{"formula": "O vacancy in a stack of amorphous HfO2 and amorphous SiO2 between TiN(001) electrodes with 1.7 more O per nm²", "case": "6.5 Å from the electrode's outer plane at interface 1 (with the amorphous HfO2), in the amorphous HfO2, at a site bonded to 3 Hf, 8.6×10¹³ per cm²", "xc": "LAK", "remark": "one site in one model", "charge state at the electrode Fermi level [e]": 0.00, "Bader electrons gained by the electrode from the defect": -0.04}
{"formula": "monoclinic HfO2", "case": "Ba-N pair (Ba(Hf)–N(O)), charge -1, at a 3-fold site of O, C1 symmetry, local vibrational mode: the only one, mainly a stretch of O-N", "xc": "RPBE at r2SCAN's lattice", "remark": "its lab check passed, but had no case like this", "mode frequency (harmonic) [cm⁻¹]": 879}
{"formula": "elementary step cyclo[C(C(CH2)2)CH(O)CHC(C)CHCH]* -> cyclo[C(C(CH)(CH2))CH(O)CHC(C)CHCH]* + H* on the Ru(0001) surface", "xc": "rev-vdW-DF2", "remark": "not checked against measurements", "ΔEr (each adsorbed species calculated separately) [eV]": 0.25}
{"formula": "InGaZnO4", "sg": "P2/m", "case": "Sc incorporated on the Ga sublattice, Ga and Zn ordered in rows, charge 0, atom: Ga with 5 O at 1.87 to 2.18 Å, 3.3 Å from the defect", "xc": "r2SCAN ΔSCF", "remark": "such values missed their lab check, which had only other elements", "Ga 2p BE shift vs. pristine crystal [eV]": -0.07, "initial-state term of ΔEB(Ga 2p) (defective minus perfect crystal) [eV]": -0.06, "final-state contribution to the Ga 2p core-level shift relative to the perfect crystal [eV]": -0.01}
{"formula": "clean Mo(110)", "case": "reaction [C4H7O]* + HfCl4 → Cl* + [C4H7O]HfCl3* at a full inhibitor layer of butanal (bound by butanal → C4H7O* + ½ H2; 5.9 per nm²), 1.54 nm² cell", "xc": "r2SCAN+rVV10", "remark": "an unconfirmed saddle", "qB(reacting Mo, TS) from Bader charge analysis [e]": 0.20, "qB(reacting O, TS) from Bader charge analysis [e]": -1.18, "qB(reacting Hf, TS) from Bader charge analysis [e]": 2.43, "qB(reacting Cl, TS) from Bader charge analysis [e]": -0.65}
{"formula": "HfO2:Al,Gd (P21/c monoclinic), Al on 3.12% and Gd on 3.12% of cation sites, compensating vacancies on 1.56% of O sites", "case": "stress-free, one quasi-random Hf30AlGdO63 cell", "xc": "DFT-PBEsol", "remark": "not checked against measurements", "total energy difference with respect to the polar Pca2_1 polymorph [meV per formula unit]": -57.4}
{"formula": "OH-terminated amorphous SiO2 (4.1 OH nm⁻²)", "case": "surface O atom (bonded to Si, and to Hf of the adsorbate; 0.7 Å below the adsorbate-free surface's top heavy atom) beside reacted Hf(OEt)4 (split into C6H15HfO3 (on O) and C2H5O (on Si)), coverage 0.34 per nm²", "xc": "r2SCAN ΔSCF on r2SCAN+rVV10 geometries", "remark": "its lab check passed, but had no case like this; one small patch, and a learned potential made the glass; the surface is metastable, as it has a lower form; other products may be lower", "O 1s binding energy (referenced to the vacuum level of the adsorbate-free surface, calibrated to one measured line) [eV]": 536.16, "ΔBE(O 1s) vs. the substrate peak [eV]": -2.04, "initial-state O 1s chemical shift referenced to the substrate signal [eV]": -1.57, "O 1s core-level shift from the substrate line (final-state part only) [eV]": -0.47}
{"formula": "the gas-phase dissociative electron attachment e⁻ + RhBr(CO) → Rh(CO)⁻ + Br", "xc": "B2GP-PLYP-D3(BJ)//ωB97X-D3(BJ)", "remark": "not checked against measurements", "thermochemical threshold at 0 K [eV]": 1.07}
{"formula": "a single Ru adatom on Si(100)-(2×1), with one NH2 and one H on each dimer, and every NH2 on the same side of the row", "case": "including any reaction with the surface", "xc": "HSE06+D3(BJ)//r2SCAN+rVV10", "remark": "the same calculation in r2SCAN+rVV10 missed its lab check; may include a change of the surface itself; an atom lies within the surface; it reacts with the surface, and a lower structure may well be missing", "Eb = E_slab + E_atom − E_slab+atom [eV]": 4.44}
{"formula": "amorphous Ga2O3 (a-Ga2O3)", "case": "O atom (neighbours Ga at 1.84 Å (which has 4 O), Ga at 1.89 Å (5 O), Ga at 2.13 Å (5 O); 2.47 Å from the defect) at an O vacancy holding one H (charge -1; as H on metal; the missing O was bonded to 3 Ga; nearest metals Ga at 1.3 Å, Ga at 1.6 Å, Ga at 2.6 Å, Ga at 3.5 Å and Ga at 3.5 Å)", "xc": "HSE06 ΔSCF on r2SCAN geometries", "remark": "not checked against measurements; a learned potential made the glass; metals trap two of the electrons, and in HSE06 such forms are almost never as stable as charge +1; without the cell's charged background, about 0.2 eV higher per unit of positive charge", "O 1s core-level shift (CLS) from the mean O binding energy in the pristine film [eV]": -1.10}
{"formula": "β-Si3N4(0001) with 6.0 NH2 and 6.0 NH per nm²", "case": "N atom (in ClH7HfN3Si; bonded to 2 H, Si and Hf) of the adsorbed product of the step Hf-N-H* + SiH2Cl2 → Hf-N-SiH2Cl* + HCl (earlier: HfCl4 binds at N-H and loses Cl as HCl, then NH3 replaces the grafted group's Cl with NH2, releasing HCl (three times)), coverage 0.67 per nm²", "xc": "r2SCAN on r2SCAN+rVV10 geometries", "remark": "the product may have lower forms", "ground-state partial charge on N from Bader analysis [e]": -1.49, "final-state Bader charge of N, including the core-hole charge [e]": -1.35, "Bader electrons gained by the adsorbate upon core-hole creation (overestimates the charge transfer)": 0.18}
{"formula": "amorphous Al2O3 surface with an OH density of 7.2 nm⁻²", "case": "reaction O-H* + MoF6 → O-MoF5* + HF at a full inhibitor layer of ethanol (bound by EtOH + OH* → C2H5O* + H2O; 5.4 per nm²), 1.11 nm² cell, gas at 10 Pa", "xc": "transition-state theory on optB88-vdW//r2SCAN+rVV10", "remark": "not checked against measurements; from a constrained structure, not a true saddle; one patch of a glass that a learned potential made; the slab has a lower form; with estimated vibrations", "log10 k_fwd (k_fwd in s⁻¹, adsorbed reactant) at 400 °C": 8.7}
{"formula": "amorphous InGaZnO_x (In/Ga/Zn molar ratio 2/1/2)", "case": "O atom (of a hydroxyl; neighbours Zn at 1.96 Å (which has 3 O), Ga at 1.96 Å (5 O), Zn at 2.24 Å (5 O); H at 1.004 Å; 1.0 Å from the defect) at interstitial H (charge -1; as a hydroxyl; nearest metals Ga at 2.4 Å, Zn at 2.4 Å, Zn at 2.6 Å, Zn at 2.7 Å and Zn at 2.9 Å)", "xc": "LAK ΔSCF on r2SCAN geometries", "remark": "a learned potential made the glass; metals trap two of the electrons, and in HSE06 such forms are almost never as stable as charge +1; includes a lasting rearrangement of the glass; without the cell's charged background, about 0.2 eV higher per unit of positive charge", "O 1s core-level shift (CLS) from the mean O binding energy in the pristine film [eV]": 0.77}
{"formula": "gas-phase dissociative electron attachment e⁻ + 4-ClC6H4NH2 → C6H5ClN (SMILES [NH]c1ccc(Cl)cc1) + H⁻", "case": "parent molecule: 4-chloroaniline", "xc": "B2GP-PLYP-D3(BJ)//ωB97X-D3(BJ)", "remark": "not checked against measurements; spin-contaminated", "thermochemical threshold at 0 K [eV]": 3.47}
{"formula": "4H-SiC", "case": "Au incorporated on the Si sublattice, on the hexagonal site of Si, net spin 3 μB at charge 0 and 2 μB at charge -1", "xc": "DFT-HSE06", "remark": "such energies were too low in their lab check", "vertical emission energy for radiative capture of an electron by the defect in charge state 0 [eV]": 1.33, "E_opt (vertical), electron photoionization to the conduction band from charge -1 [eV]": 1.86, "Eem for hole capture at q = -1 (vertical, if radiative) [eV]": 1.28, "vertical optical ionization energy, hole to the valence band, initial charge state 0 [eV]": 1.81}
{"formula": "CH2CNH adsorbed on Ni-terminated δ-Ni2Si(100) (axes b < a < c)", "xc": "rev-vdW-DF2", "shortest C–Ni bond length between adsorbate and surface [Å]": 1.88, "shortest N–Ni bond length between adsorbate and surface [Å]": 1.94, "intramolecular C–H bond length of the adsorbed species [Å]": 1.09, "d(C–C) in the adsorbate [Å]": 1.39, "intramolecular C–N bond length of the adsorbed species [Å]": 1.28, "intramolecular N–H bond length of the adsorbed species [Å]": 1.03}